With DLPNO-CCSD(T)/CBS//B3LYP-D4 plus ωB97M-V/SMD solvation, we obtain for the OH⁻-induced splitting of the Si–N bond of the water-solvated silicon nitride cluster Si(NH₂)F₂-NHSiH₃ (3 further explicit waters, etchant at 1 mol/L, associative path) (remark: this method missed its lab check) a G(reactant complex) − G(separated reactants) at 25 °C of 27.1 kJ/mol, a G(TS1) − G(separated reactants) for Si–O bond formation with H transfer at 25 °C of 48.9 kJ/mol, a free energy of intermediate 1 (adduct) at 25 °C with respect to the separated reactants of -41.7 kJ/mol, a ΔG of TS2 vs. separated reactants (H transfer, 25 °C) of 11.9 kJ/mol, a ΔG of the second intermediate vs. separated reactants (adduct, 25 °C) of 10.7 kJ/mol and a Gibbs free energy of TS3 (Si-N bond cleavage and H transfer) relative to the separated reactants at 25 °C of 13.4 kJ/mol. With r2SCAN+rVV10, we obtain for one Li atom on free-standing monolayer 1H-MoS2 with a vacancy of one Mo and three of its S neighbours (cut from the upper face) (at the transition state for passing through) a height relative to the layer mid-plane (negative below) of -0.75 angstrom, a Bader charge on the Li atom of 0.86 e, a Hirshfeld-partitioned spin magnetization on Li of 0.03 μB, a total magnetisation of 1 μB, a r_min(Li–S) of 2.20 angstrom and a r_min(Li–Mo) of 2.96 angstrom. Calculations on the aqueous cleavage of the Si-H bond of Si(OSiH3)(SiH3)(OH)-H (a cluster model of silicon with oxygen) by HF2⁻ (3 further explicit waters, etchant at 1 mol/L, associative path) with ωB97M-V/C-PCM//B3LYP-D4 (remark: this method missed its lab check) yield a Gibbs energy of activation at 25 °C taken as the largest increase from the reactants or any preceding minimum of 44.9 kJ/mol and a common logarithm of the transition-state theory (TST) rate per bond per second in 1 molar etchant at 25 °C of 4.9. With rev-vdW-DF2//r2SCAN+rVV10, we obtain for CO/Ge(100)-(2×1)-Cl (one Cl bonded to each dimer atom) (coverage 0.78 per nm², intact) (remark: not checked against measurements) an adsorbate binding energy E_b (more negative = stronger binding) of -0.09 eV. Calculations on a neutral B atom on Ge's site in bare Ge(001)-2×1 surface (1.28 nm² cell) with rev-vdW-DF2//r2SCAN+rVV10 (remark: r2SCAN+rVV10 missed its lab check) yield a layer-9-to-top-layer segregation energy, negative values favour segregation of 0.45 eV, a segregation energy to the 3rd atomic layer from the 9th, between the dimer rows (negative = energetically favored) of 0.26 eV, a layer-9-to-layer-3 segregation energy, beneath-dimer-row position, negative values favour segregation of 0.05 eV, a segregation energy from the ninth to the fourth atomic layer (between the dimer rows), negative if favourable of 0.18 eV, an E_seg(9→4), site below a dimer row, negative = favourable of -0.16 eV and an energy change on moving the atom from the ninth to the sixth layer of -0.01 eV. Calculations on the aqueous conversion of [FeF2(OH)(H2O)3] (distorted octahedral, sextet) to [FeF2(OH)(H2O)2] (trigonal bipyramidal, sextet) (balanced by liquid water) with ωB97M-V/SMD//B3LYP-D4 with no outer waters (remark: not checked against measurements) yield a standard Gibbs energy change at 25 °C of 0.8 kJ/mol. Calculations on the O vacancy paired with N substituting for O (VO–NO) in monoclinic ZrO₂ (P2₁/c) (charge +1, on the O site with 3 Zr at 2.05 to 2.16 Å and the O site with 4 Zr at 2.15 to 2.27 Å, atom: O with 4 Zr at 2.04 to 2.32 Å, 4.1 Å from the defect) with HSE06 ΔSCF on r2SCAN geometries (remark: such values missed their lab check) yield an O 1s XPS chemical shift vs. the equivalent site in the defect-free crystal of 0.52 eV and an O 1s BE shift referenced to the mean over O sites in the pristine host of 0.77 eV. With harmonic transition-state theory on RPBE//rev-vdW-DF2, we obtain for Si₃H₈(ad) + Cl(ad) → SiH₃SiH₂SiH₂(ad) + HCl(ad) on TiSi₂(021) (C49 phase, Si termination, a < c < b) (remark: an adsorbate has partly split) a base-10 logarithm of the per-site forward rate constant in s⁻¹ at 200 °C and unit coverages of -2.8, a base-10 logarithm of the per-site forward rate constant in s⁻¹ at 300 °C and unit coverages of 0.3 and a base-10 logarithm of the per-site forward rate constant in s⁻¹ at 400 °C and unit coverages of 2.4. Calculations on the etch step Cl2(g) → Cl (held as an anion, near the surface but with no covalent bond to it) + Cl (on its neighbour Si and the site's own Si), with the surface's Si-Si (the named bond) parted (the first reaction of Cl2 near the Si-Si back bond of (*Si)2SiCl2; once the site has reacted with 1 Cl2) on Cl-terminated Si(111) with one Cl per top-layer Si atom (1.15 nm² cell) with transition-state theory on RPBE//r2SCAN+rVV10 (remark: r2SCAN+rVV10 missed its lab check on barriers; an adsorbed atom starts beneath the surface; another bond may react more easily; includes the strain of a crowded layer) yield a log10 of the gas-surface reaction rate per open site in s⁻¹ at 1 Torr and 25 °C, gas phase as the initial state of -28.9, a log10 of the gas-surface reaction rate per open site in s⁻¹ at 1 Torr and 250 °C, gas phase as the initial state of -15.3 and a log10 of the gas-surface reaction rate per open site in s⁻¹ at 1 Torr and 600 °C, gas phase as the initial state of -8.0. Calculations on the reaction O-SiMe3* + Al2Me6 → O-Al2Me5* + SiMe4 (inhibitor's displacement; following O-H* + SiMe3(NMe2) → O-SiMe3* + HNMe2; the grafted Si is bonded to one O of the surface) on hydroxylated α-Al2O3(0001), with 15.3 bridging OH per nm² (1.37 nm² cell) with HSE06-D3(BJ)//r2SCAN+rVV10 (remark: not checked against measurements; other bonds change too) yield an energy of reaction between isolated reactants and isolated products of -0.75 eV, a reaction energy excluding product desorption (separated reactants to adsorbed products) of -1.43 eV and an energy required to desorb the gaseous product of 0.68 eV. With r2SCAN ΔSCF on r2SCAN+rVV10 geometries, we obtain for a Cl atom (in BCl2; bonded to B, and to Ir of the surface) of reacted BCl3 (split into BCl2 (on Ir) and Cl (on Ir)) on uncovered (111) face of iridium (coverage 0.98 per nm²) (remark: not checked against measurements; other products may be lower) a Cl 2p3/2 BE shift (after adding the work function of the surface without adsorbates, reference: Cl attached to B in BCl₃ vapor) of -2.16 eV, an initial-state term of ΔE_B(Cl 2p3/2) relative to Cl attached to B in BCl₃ gas, after adding the work function Φ of the adsorbate-free surface of 1.05 eV and an electronic relaxation part of the work-function-corrected chlorine 2p3/2 XPS shift vs. Cl attached to B in BCl₃ vapour (Φ of the adsorbate-free surface added) of -3.21 eV. Calculations on the coincidence interface of Al(111) with Ti(0001) (matched at 13:12 surface cells, rotated by 16.1°, Ti strained by 0.2% and 0.2%) with RPBE (remark: the same calculation in r2SCAN missed its lab check; an idealized interface; a lower structure may exist; its electronic or magnetic state is unsure; the misfit has moved into the conductor) yield a work of separation with each face keeping its interfacial atoms of 3.15 J/m2. With scalar-relativistic r2SCAN, we obtain for an isolated pair of neutral Cr and Mn atoms (lowest electronic state found) an E(HOMO) at a distance of 1.1 Å of -2.97 eV, an E(HOMO) at a distance of 1.2 Å of -2.79 eV, an E(HOMO) at a distance of 1.3 Å of -2.56 eV, an E(HOMO) at a distance of 1.4 Å of -2.84 eV, an E(HOMO) at a distance of 1.5 Å of -2.85 eV and an E(HOMO) at a distance of 1.6 Å of -2.68 eV. Calculations on the aqueous cleavage of the Si-Cl bond of Si(SiH3)3-Cl (a cluster model of silicon after a halogen's etch) by HO2⁻ (keeping its O-O bond) (3 further explicit waters, etchant at 1 mol/L, associative path) with ωB97M-V/C-PCM//B3LYP-D4 (remark: this method missed its lab check; no saddle was found, so a constrained structure stands in for it; in ωB97M-V/SMD it lies below a neighboring minimum, so is no barrier from that side) yield a relative Gibbs energy of TS1 (Si-O formation, 25 °C, separated reactants taken as zero) of 28.5 kJ/mol. Calculations on w-AlN:Sc with Sc at 45.8% of cation sites (stress-free, one quasi-random Al26Sc22N48 cell) with DFT (r2SCAN) (remark: the same calculation in r2SCAN+rVV10 missed its lab check; functionals disagree widely) yield a k_t² of 32.8 %. With ωB97M-V/SMD//B3LYP-D4, we obtain for the aqueous cleavage of the Si-N bond of Si(OH)F2-NHSiH3 (a cluster model of silicon nitride) by HF (3 further explicit waters, etchant at 1 mol/L, associative path) (remark: this method missed its lab check; ωB97M-V's Si-N barriers are far below those from measured etch rates) a Gibbs energy of activation at 25 °C taken as the largest increase from the reactants or any preceding minimum of 34.8 kJ/mol, a common logarithm of the transition-state theory (TST) rate per bond per second in 1 molar etchant at 25 °C of 6.7 and a per-bond log_10(k_TST/L mol⁻¹ s⁻¹) at 25 °C in the dilute limit of 6.7. With transition-state theory on optB88-vdW//r2SCAN+rVV10, we obtain for the reaction MoOCl4* + H2 → MoHCl4(OH)* on amorphous Ta2O5 with 4.7 OH per nm², carrying the product of MoCl5 → MoCl4* + Cl* (with one of the surface's O pulled off it and onto the Mo in the product's settled form) (1.27 nm² cell, gas at 10 Pa) (remark: not checked against measurements; a higher saddle may lie on the way; one patch of a glass that a learned potential made; the precursor's own reaction is doubtful; the product can fall back, so it assumes a further step that takes 1 s; the reference surface relaxed to a lower form; the slab has a lower form; with estimated vibrations) a log10 of the net rate per site in s⁻¹ at 150 °C, for this reaction in the absence of competing ones of -23.3, a log10 of the net rate per site in s⁻¹ at 250 °C, for this reaction in the absence of competing ones of -21.1, a log10 of the net rate per site in s⁻¹ at 350 °C, for this reaction in the absence of competing ones of -19.6 and a log10 of the net rate per site in s⁻¹ at 450 °C, for this reaction in the absence of competing ones of -18.5. Calculations on Sb substituting for Al (SbAl) in CuAl₂ (I4/mcm) with LAK + defect scattering theory (remark: not checked against measurements) yield an isotropic average of the dilute-limit defect resistivity per at.% of 2.65 μΩ cm per at.%. Calculations on a Cl atom (in ClHSi; bonded to Si) of the adsorbed product of the step N-SiH2Cl* + H → N-SiHCl* + H2 (earlier: SiH2Cl2 binds at N-H and loses Cl as HCl) on β-Si3N4(0001) with 6.0 NH2 and 6.0 NH per nm² (coverage 0.67 per nm²) with r2SCAN on r2SCAN+rVV10 geometries (remark: the product may have lower forms) yield a net Bader charge of the chlorine atom in the ground state of -0.78 e, a final-state Bader charge of Cl, including the core-hole charge of -0.01 e and a gain in QTAIM electron population of the adsorbate due to the core hole (exaggerates the charge transfer) of 0.20. Calculations on the gas-phase reaction Al(CH3CH(CH3)O)(C2H5)2 → Al(CH3CH(CH3)O)(C2H5) + C2H5 with ωB97M(2)//PBE0-D3(BJ) (remark: not checked against measurements) yield a reaction enthalpy at 298 K of 324.1 kJ/mol. Calculations on an As dangling bond (backed by two Ga and one In) with added H near the interface of Al2O3 on In0.5Ga0.5As(110) (1.0 Å into the In0.5Ga0.5As from interface 2, the lower (110) face of In0.5Ga0.5As against Al2O3) with DFT (r2SCAN) (remark: one site in one model; a lower structure may be missing; not checked against measurements) yield an energy of reaction for passivation, with the atomic chemical potential fixed by H₂ molecules and E_F at the centre of the In₀.₅Ga₀.₅As band gap (negative if energy is released) of 0.17 eV. With transition-state theory on rev-vdW-DF2//r2SCAN+rVV10, we obtain for the reaction RuCpEt(CO)2 → Ru(C5H5)(CO)2* + Et* (RuCpEt(CO)2 = dicarbonyl(cyclopentadienyl)(ethyl)ruthenium) on non-crystalline HfO₂ with 6.7 surface OH groups per square nanometer (1.19 nm² cell, gas at 10 Pa) (remark: this method missed its lab check on sticking probabilities; a lower path may exist; a structure isn't fully relaxed; one patch of a glass that a learned potential made; the product can fall back, so it assumes a further step that takes 1 s; the saddle may be that of another motion; with estimated vibrations) a log10 of the net rate per site in s⁻¹ at 150 °C, for this reaction in the absence of competing ones of -21.9, a log10 of the net rate per site in s⁻¹ at 250 °C, for this reaction in the absence of competing ones of -20.5, a log10 of the net rate per site in s⁻¹ at 350 °C, for this reaction in the absence of competing ones of -19.7 and a log10 of the net rate per site in s⁻¹ at 450 °C, for this reaction in the absence of competing ones of -19.0. Calculations on O-precovered Ru(0001) (3.9 O per nm²) with adsorbed CHCCHC (1.02 nm² cell) with rev-vdW-DF2 yield a shortest interfacial C–Ru bond, adsorbate C to surface Ru of 1.98 angstrom, a longest intra-adsorbate C-C bond length of 1.44 angstrom and a d(C–H) in the adsorbate of 1.09 angstrom. With r2SCAN+rVV10, we obtain for Me2AlCl on bare Ag(111) (coverage 0.87 per nm², intact) a q_ads (Bader, net) of -0.04 e and a ΔΦ_ads of 0.10 eV. Calculations on a (001)-stacked superlattice of perovskite-structured SrTiO₃ and LaAlO₃ (2 and 2 cation planes in turn, stress-free, space group P4bm, pseudocubic axes a ≤ b, single domain at 0 K and fixed strain) with r2SCAN+rVV10 with PBEsol's Born charges and ε∞ (remark: this method missed its lab check; omits the quantum motion that keeps real SrTiO3 non-polar) yield a ⟨ε_s⟩ of 52.1, an out-of-plane static dielectric constant of 30.4, a static κ along the a axis of 63.0, a total (electronic + ionic) dielectric constant along b of 63.0 and a static dielectric constant along c of 30.4. Calculations on an H atom (neighbours Zn at 1.76 Å (which has 4 O), Zn at 1.88 Å (5 O); nearest O at 2.26 and 2.57 Å) at interstitial H (charge 0; as H on metal; nearest metals Zn at 1.8 Å, Zn at 1.9 Å, Zn at 2.9 Å, Zn at 2.9 Å and Ga at 3.2 Å) in a-InGaZnO (In:Ga:Zn = 1:1:4) with DFT (r2SCAN) (remark: a learned potential made the glass; this form is never the stable one in HSE06) yield an isotropic part of the ¹H hyperfine tensor of 808 MHz, a principal hyperfine parameter A_ii of ¹H (smallest in magnitude) of 806 MHz, a principal ¹H hyperfine coupling constant of intermediate magnitude of 808 MHz and an A_max(¹H) (hyperfine principal value of largest magnitude) of 809 MHz. Calculations on the polar dissociation of an isolated AsH(CF₃) molecule by electron impact to isomerized As(CF₃)⁺ and H⁻ with B2GP-PLYP-D3(BJ)//ωB97X-D3(BJ) (remark: not checked against measurements) yield a 0 K thermochemical threshold energy of 10.96 eV. Calculations on H2 adsorbed on Si-terminated tetragonal WSi2(112) with detailed balance with unit sticking on r2SCAN+rVV10//rev-vdW-DF2 (remark: the same calculation in rev-vdW-DF2 missed its lab check on binding energies) yield a log10 of the desorption rate constant in s⁻¹ at 200 °C of 11.4, a log10 of the desorption rate constant in s⁻¹ at 300 °C of 11.3 and a log10 of the desorption rate constant in s⁻¹ at 400 °C of 11.2. With r2SCAN+rVV10, we obtain for tetragonal-phase (P4mm) PbTiO₃(001) with SrO-terminated SrNbO₃(001) top and bottom contacts shorted together (17 cation planes thick, ending in TiO2, cubic perovskite SrNbO3 strained to fit the film, abrupt single-domain model, at the interface that the polarization points away from) (remark: not checked against measurements) a vertical distance between the outermost film cations and the electrode's surface plane of 2.20 angstrom, a buckling of the interfacial electrode plane of 0.52 angstrom, a Q_Bader/A of the electrode's nearer half of 3.99 e/nm², a Bader atomic charge averaged over the film's outermost O atoms of -1.30 e and a signed distance from the film's outermost cation plane to its outermost oxygen atom (outward positive) of 0.36 angstrom. With r2SCAN on r2SCAN+rVV10 geometries, we obtain for the reaction Si-C + H2 → Si-H + H-C of one molecule with one Si-C bond in a-SiCN:H with 39 at.% H (modeled as Si₃₆N₂₂C₂₈H₅₄) (at one 1.85 Å bond picked as typical, with the attacked Si bonded to 1 H, 1 N and 2 C, and the leaving C to 1 H and 3 Si at angles of 106°, 110° and 116° to the bond) (remark: not checked against measurements; the glass is a bond-switching model) an energy of the pre-reaction complex relative to the gas-phase molecule and the bare glass of -0.01 eV. Calculations on Sm:Hf₀.₅Zr₀.₅O₂ in the antipolar Pbca phase, 12.5 cation% Sm, with compensating V_O on 3.12% of O sites (stress-free, one quasi-random Hf14Zr14Sm4O62 cell) with r2SCAN+rVV10 yield an effective coordination number around Sm of 6.8, an average first-shell bond length of Sm of 2.339 angstrom, an effective coordination number around Hf of 6.6, an average first-shell bond length of Hf of 2.126 angstrom, an effective coordination number around Zr of 6.6 and an average first-shell bond length of Zr of 2.144 angstrom. Calculations on the gas-phase dissociative electron attachment e⁻ + PhPO3H2 → C6H6O2P⁻ (SMILES O=[P](O)c1ccccc1) + OH (parent molecule: phenylphosphonic acid) with B2GP-PLYP-D3(BJ)//ωB97X-D3(BJ) (remark: not checked against measurements) yield a 0 K thermochemical threshold energy of 2.94 eV.